Simulation summary

We ran r²SCAN-D4//ωB97X-D3(BJ) on gaseous SiFCl2Br (name: bromodichlorofluorosilane) (remark: not checked against measurements) and found that its EA_ad is 0.98 eV and its anion vertical detachment energy is 2.88 eV. When an O atom (bonded to 1 In, 1 Ga and 1 Zn at 1.83 to 2.21 Å) (the lower in coupling of 2 such) in non-crystalline In–Ga–Zn oxide with [In]:[Ga]:[Zn] = 4:2:3 (pristine, quenched model 3) is calculated with r²SCAN with semicore states (remark: such values missed their lab check; a learned potential made the glass), the nuclear quadrupole coupling constant C_Q of ¹⁷O is 2.39 MHz. When a C atom (in C6H10; bonded to 3 H and C; one of 2 alike) of reacted 3-hexyne (inserted into a surface Si-Si bond) on H-terminated Si(100)-(2×1) (one H per dimer atom) (0.85 nm⁻² coverage) is calculated with PBEsol ΔSCF on r²SCAN+rVV10 geometries (remark: not checked against measurements; other products may be lower), the core-level C 1s binding-energy shift (relative to C bonded to 3 H and C in gaseous hexyne) is -1.08 eV. We ran HSE06 + Boltzmann transport with a constant relaxation time on SrNi3Ge2 (space group P63/mmc) (r2SCAN structure) (remark: the same calculation in r2SCAN missed its lab check on Hall coefficients for a constant mean free path; so anisotropic that a polycrystal's value can lie far from the mean) and found that its weak-field ordinary Hall coefficient at 295 K with the magnetic field along the a axis is 3.61 ×10⁻¹⁰ m³/C, its ordinary weak-field Hall coefficient at 295 K with the field along the c axis (negative for electron-like carriers) is 0.947 ×10⁻¹⁰ m³/C and its ordinary RH at 295 K (low-field limit, directional average, negative if electron-like) is 2.72 ×10⁻¹⁰ m³/C. We ran r²SCAN+rVV10 on w-GaN:B with B at 25% of cation sites (0 GPa, Ga36B12N48 quasirandom supercell, single configuration) (remark: this method missed its lab check) and found that its optical dielectric constant normal to the c-axis is 5.30 and its εzz^∞ (z ∥ c) is 5.54. When a C atom (in CO; bonded to O, and to 3 Ru of the surface) of reacted tricarbonyl(1,3-cyclohexadiene)ruthenium (split into C8H8O2Ru (on Ru) and CO (on Ru)) on bare Ru(0001) (coverage 0.99 per nm²) is calculated with RPBE ΔSCF on r²SCAN+rVV10 geometries (remark: its lab check passed, but had no case like this; other products may be lower), the C 1s core-electron binding energy (CEBE) from EF on a scale anchored to one measured line is 284.99 eV. We ran r2SCAN on a Si vacancy near the SiO2/4H-SiC(0001) and (000-1) interfaces (3.2 Å into the 4H-SiC from interface 1, the Si face, (0001), of 4H-SiC against SiO2, at a site bonded to 4 C, Fermi level at the VBM of 4H-SiC, against Si) (remark: one site in one model; the defect moves or rebonds away from this site; not checked against measurements) and found that its formation energy (q = +2) is 5.19 eV, its formation energy (q = +1) is 5.97 eV and its formation energy (q = 0) is 7.58 eV. When Rh self-diffusion along the Σ9 (114)[1-10] symmetric tilt grain boundary in fcc Rh is calculated with r2SCAN (remark: this method missed its lab check), the Em(V_Rh) along [1-10] is 0.89 eV, the Em(V_Rh) along [22-1] is 1.35 eV, the self-interstitial migration barrier along [1-10] (Rh) is 0.05 eV and the self-interstitial migration barrier along [22-1] (Rh) is 0.32 eV. We ran HSE06 on V_O near the a-SiO2/a-InGaZnO4 interface (layer: amorphous InGaZnO4, distance from interface 1: 4.2 Å, bonded atoms: 1 Ga + 2 In, Fermi level: VBM of a-InGaZnO4, reference: O2 molecules) (remark: one site in one model; not converged with the cell's size; not checked against measurements) and found that its formation energy (q = 0) is 3.27 eV. We ran LAK + Boltzmann transport on Cl/Ir(100) (fcc Ir) at 4.2 Cl atoms/nm² after random deposition and annealing (mean of 2 realizations, slab cross-section 118 Å²) (remark: the same calculation in r2SCAN missed its lab check) and found that its 1 - p (0 for a specular surface) is 0.719 and its (ρ − ρ_bulk)·d per surface of a thick film is 5.40 μΩ cm nm. We ran scalar-relativistic r²SCAN on a pair of neutral Fe and Cu atoms in vacuum (lowest electronic state found, unrestricted calculation) and found that its net number of unpaired spins at a separation of 1.3 Å is 5, its net number of unpaired spins at a separation of 1.4 Å is 5, its net number of unpaired spins at a separation of 1.5 Å is 5, its net number of unpaired spins at a separation of 1.6 Å is 5, its net number of unpaired spins at a separation of 1.8 Å is 5 and its net number of unpaired spins at a separation of 2 Å is 5. We ran r2SCAN on an O atom (bonded to 1 In and 1 Ga at 1.80 to 2.03 Å) in non-crystalline In–Ga–Zn oxide with [In]:[Ga]:[Zn] = 1:4:1 (pristine, quenched model 2) (remark: such values missed their lab check; a learned potential made the glass) and found that its nuclear quadrupole coupling constant C_Q of ¹⁷O is 5.14 MHz and its ηQ is 0.52. We ran r2SCAN on Hf0.5Zr0.5O2 in the polar orthorhombic phase (space group Pca2_1, No. 29) with uncompensated V_O on 1.56% of O sites ((111) thin film under 0% biaxial strain, one quasirandom Hf16Zr16O63 supercell) (remark: not checked against measurements) and found that its tr(ε^S)/3 (static, relative) is 23.7, its out-of-plane static relative permittivity of the film, strain-clamped is 23.9, its ⟨ε∞⟩ is 5.07, its static dielectric constant along the long a axis at fixed strain is 20.7, its static dielectric tensor component ε22 at constant strain is 25.7 and its static dielectric tensor component ε33 at fixed strain, with 3 along the polar axis c is 24.6. When the reaction chain-C6* → CCCCC* + C* on Co/Si-terminated CoSi(100) (chain-C6: a chain of bare carbon atoms) is calculated with harmonic transition-state theory on optB88-vdW//rev-vdW-DF2 (remark: the same calculation in rev-vdW-DF2 missed its lab check on barriers; the surface itself rearranges; the barrier may be far too high, as the path may not begin at the reactant's lowest pose), the log10(k_rev/s⁻¹) at 300 °C, per site at unit coverages is 8.2. When SrAu2Ga2 (space group P4/nmm) (r2SCAN lattice parameters and atomic positions) is calculated with PBEsol + Boltzmann transport with a constant mean free path (remark: not checked against measurements), the transverse orbital magnetoresistance ratio averaged over three axes for field times mean free path of 100 T nm is 2.9 %, the transverse orbital magnetoresistance ratio averaged over three axes for field times mean free path of 1000 T nm is 83 %, the orbital LMR at B × MFP = 100 T nm (mean of three axes) is 1.1 % and the orbital LMR at B × MFP = 1000 T nm (mean of three axes) is 16 %. We ran PBEsol on interstitial He in Mo (space group Im-3m) (in the lowest form on its migration path) (remark: this method missed its lab check) and found that its minimum principal component of the elastic dipole tensor (positive = expansive) is 9.7 eV, its P2, elastic dipole tensor eigenvalue with P1 ≤ P2 ≤ P3 (positive for expansion) is 10.0 eV and its largest principal value of the elastic dipole tensor (positive for lattice expansion) is 10.0 eV. When an In atom (bonded to 5 O; 3.60 Å from the defect) at an O vacancy (charge +2; the missing O was bonded to 2 In and 1 Zn; nearest metals Zn at 2.1 Å, In at 2.4 Å, In at 2.4 Å, Zn at 3.0 Å and In at 3.3 Å) in non-crystalline In–Ga–Zn oxide with [In]:[Ga]:[Zn] = 5:1:6 is calculated with HSE06 on r²SCAN geometries (remark: such values missed their lab check, which had only other elements; a learned potential made the glass; includes a lasting rearrangement of the glass), the indium-115 quadrupolar coupling C_Q is 179 MHz. When an O atom (bonded to 2 In, 1 Ga and 1 Zn; 3.12 Å from the defect) at an O vacancy holding one H (charge +1; as H on metal; the missing O was bonded to 1 In, 2 Ga and 1 Zn; nearest metals Zn at 2.0 Å, Ga at 2.2 Å, In at 2.3 Å, Zn at 3.3 Å and Ga at 3.4 Å) in am-InGaZnO4 is calculated with HSE06 on r²SCAN geometries (remark: such values missed their lab check; a learned potential made the glass; includes a lasting rearrangement of the glass), the nuclear quadrupole coupling constant C_Q of ¹⁷O is 2.90 MHz. We ran RPBE on a supported Ir_5 cluster on bare IrO2(110) (lowest-energy geometry found, no chemical reaction with the support) (remark: the same calculation in r2SCAN+rVV10 missed its lab check; the thin slab distorts) and found that its energy per atom relative to the bulk metal is 1.37 eV, its binding energy per atom relative to free atoms (positive = bound) is 5.16 eV and its dissociation energy into adsorbed 3-atom and 2-atom clusters is 3.15 eV. We ran RPBE on the Σ49 (9-14)[11-2] symmetric tilt grain boundary in fcc Cu (remark: the same calculation in r2SCAN missed its lab check) and found that its GBE (grain boundary energy) is 0.839 J m-2. When wurtzite AlN with La on 25% of the cation sites, with the dopants confined to every second basal plane (stress-free, Al36La12N48 cell) is calculated with r2SCAN (remark: the same calculation in r2SCAN+rVV10 missed its lab check), the optical dielectric constant normal to the c-axis is 5.80 and the εzz^∞ (z ∥ c) is 5.39. When W on the Si site at the (112)[1-10] symmetric tilt grain boundary in C11b WSi2 (antisite areal density 1/0.82 nm⁻²) is calculated with PBEsol (remark: not checked against measurements; the antisite atom relaxes over 1 Å off that site), the E_seg at the most stable segregation site, relative to a substitutional site in bulk WSi2 (negative if bound) is -2.68 eV. We ran r²SCAN+rVV10 on the etch step XeF2(g) → F (on 1 Si) + XeF (on 1 Si) (XeF2 breaking its Xe-F bond) on bare CoSi2(111) with Si-Co-Si trilayer termination (simulation cell with a 1.10 nm² cross-section parallel to the surface) (remark: not checked against measurements; no saddle was found) and found that its activation energy from the initial state is 0.00 eV. We ran r²SCAN on PBEsol geometries on randomly placed Al vacancies in Al3Ti (space group I4/mmm) (D022 structure, 3.1 per 100 lattice sites, or 4% of the Al sites) and found that its estimated relative weight of Ti states in the Fermi-level PDOS is 87 % and its estimated relative weight of Al states in the Fermi-level PDOS is 13 %. When the aqueous cleavage of the Si-H bond of Si(OH)-H on an edge of a ten-atom cage cut from silicon and capped with H, as on a (100) face (a cluster model of silicon) by HF (plus 3 explicit H2O, etchant conc. 1 M, proceeding associatively) is calculated with r²SCAN-D4/SMD//B3LYP-D4 (remark: this method missed its lab check), the G(reactant complex) − G(separated reactants) at 25 °C is 12.7 kJ mol⁻¹, the free energy of TS1 with respect to the isolated reactants at 25 °C (Si–F formation with 2 H transfers) is 46.1 kJ mol⁻¹, the Gibbs energy of the addition intermediate at 25 °C measured from the isolated reactants is 45.9 kJ mol⁻¹, the G(TS2) − G(separated reactants) for the Si–H bond-breaking and H-transfer step at 25 °C is 49.9 kJ mol⁻¹ and the relative free energy of the product complex (PC) at 25 °C, with the sum of the isolated reactants set to zero is -72.7 kJ mol⁻¹. We ran B3LYP-D4/C-PCM on the third intermediate in the aqueous cleavage of the Si-N bond of Si(NH2)2F-NHSiH3 (a cluster model of silicon nitride) by H3PO4 (4 further explicit waters, etchant at 1 mol/L, associative path; at this point: adduct) and found that its Si-N bond distance (bond to the leaving group) is 1.759 Å. We ran a collision-limit estimate on PBE0-D3(BJ) on the gas-phase reaction [AlMe2(SMe)]2 → 2 AlMe2(SMe) (remark: not checked against measurements) and found that its upper bound on log10(k∞/s⁻¹) at 200 °C is 0.8, its upper bound on log10(k∞/s⁻¹) at 300 °C is 4.3 and its upper bound on log10(k∞/s⁻¹) at 400 °C is 6.7. When w-Al0.75Sc0.25N:Ga with Ga at 16.7% of cation sites ((0001) thin film under -2% biaxial strain, one quasirandom Al28Sc12Ga8N48 supercell) is calculated with r²SCAN+rVV10 (remark: not checked against measurements), the longitudinal wave velocity along the c axis at constant electric displacement is 9.22 km/s. When gaseous SiF4(NHMe2)⁻ (doublet, in loosely held pieces, anion of: (dimethylamine)tetrafluorosilicon) is calculated with ωB97X-D3(BJ) (remark: the ion is at best metastable), the charge on the Si atom from Hirshfeld population analysis (HPA) is 0.23 e, the lowest F Hirshfeld atomic charge is -0.31 e, the most positive fluorine Hirshfeld atomic charge is -0.26 e, the Hirshfeld spin population on the Si atom is 0.70, the min. Hirshfeld spin on one F atom is 0.03 and the maximum Hirshfeld spin population on a single F atom is 0.11. When the reaction O-H* + MoCl5 → O-MoCl4* + HCl at a full inhibitor layer of butanethiol (bound by BuSH + OH* → C4H9S* + H2O; 3.0 per nm²), less one molecule per cell, on hydroxylated monoclinic ZrO2(-111), with 4.5 bridging OH per nm² (1.33 nm² cell) is calculated with r²SCAN+rVV10 (remark: not checked against measurements; from a constrained structure, not a true saddle; the true top may be higher), the ETS relative to the separated reactants is -0.70 eV, the reaction barrier from the adsorbed state is 1.59 eV and the inhibitor-induced shift in transition-state energy (inhibited minus uninhibited surface, each at its best site) is 1.39 eV. We ran r²SCAN+rVV10 on one vanadium atom on an unsupported 1H-WSe2 monolayer with a pair of selenium vacancies stacked directly above one another in the two faces (activated state for permeation through the membrane) and found that its structural deformation energy of the sheet is 3.62 eV. When an O atom (bonded to 2 Ga and 1 Zn; 3.18 Å from the defect) at an O vacancy (charge 0; the missing O was bonded to 2 Ga and 1 Zn; nearest metals Zn at 1.6 Å, Ga at 1.6 Å, Ga at 2.7 Å, Zn at 3.7 Å and Ga at 3.7 Å) in amorphous gallium zinc oxide with an atomic Ga:Zn ratio of 1:1 is calculated with r2SCAN (remark: not checked against measurements; a learned potential made the glass; with the core hole its sign may differ), the initial-state ΔBE(O 1s) vs. the O mean in the defect-free film is 0.45 eV and the initial-state O 1s core-level binding energy shift relative to the same atom in the defect-free structure is 0.07 eV.